* zinc-blende GaAs (F-43m), 300 K, relaxation-time approximation: PBEsol (partly with r²SCAN force constants) + Boltzmann transport (3- and 4-phonon and isotope scattering) phonon mean-free-path threshold below which 10% of heat conduction occurs 20 nm, phonon mean-free-path threshold below which 50% of heat conduction occurs 230 nm, phonon mean-free-path threshold below which 90% of heat conduction occurs 2100 nm
* α-GaN, RTA, 300 K: r²SCAN + Boltzmann transport (3- and 4-phonon and isotope scattering) phonon mean-free-path threshold below which 10% of heat conduction occurs 73 nm, phonon mean-free-path threshold below which 50% of heat conduction occurs 360 nm, phonon mean-free-path threshold below which 90% of heat conduction occurs 5000 nm